Computed values

oxidation of the Si–Ge bond in the SiGe cluster model SiH(OH)<sub>2</sub>-GeH<sub>3</sub> by H<sub>2</sub>SO<sub>5</sub> in aqueous solution, 3 further explicit waters, etchant at 1 mol/L, its parts already together, multistep oxidation; ωB97M-V/SMD//B3LYP-D4 (remark: this method missed its lab check; ωB97M-V's barriers for Ge and SiGe are far above those from measured etch rates); ΔE‡_elec(gas) contribution to ΔG‡ (25 °C) 120.6 kJ/mol; continuum solvation term of the activation Gibbs energy ΔG‡ at 25 °C -86.2 kJ/mol; ZPE contribution to ΔG‡ at 25 °C -3.5 kJ/mol; finite-temperature enthalpy correction to the Gibbs free energy barrier (without ZPVE) at 25 °C 2.3 kJ/mol; entropic contribution (−TΔS‡) to the Gibbs free energy of activation at 25 °C 46.5 kJ/mol
4H-carborundum, pair made of a substitutional Ti impurity at the Si site and a N interstitial, 4H polytype, charge 0, spin 1/2, on the quasi-cubic site of Si, about Cs symmetry, nucleus: Ti with 1 N at 1.92 Å and 4 C at 2.01 to 2.06 Å, part of the defect, 1.92 Å from the atom with the most spin; r²SCAN on HSE06 geometries; Voronoi atomic spin population ρ -0.009 electrons